Calculated properties

We ran r2SCAN molecular dynamics on the recoil ejection of TiH from the surface of clean TiN(100) surface after addition of 8.4 H/nm² (kick along the outward normal to the group TiH as a whole, which has 4 Ti-N and 1 Ti-H bonds to the surface and whose Ti lies 2.78 Å below the highest atom, 0.71 nm² cell at 0 K, one trajectory after a recoil of 8.8 eV) and found that its normal component of the TiH kinetic energy after 108.99 fs is 0.76 eV, its normal component of the TiH kinetic energy after 138.99 fs is 0.57 eV, its normal component of the TiH kinetic energy after 174.99 fs is 0.42 eV and its normal component of the TiH kinetic energy after 216.99 fs is 0.32 eV.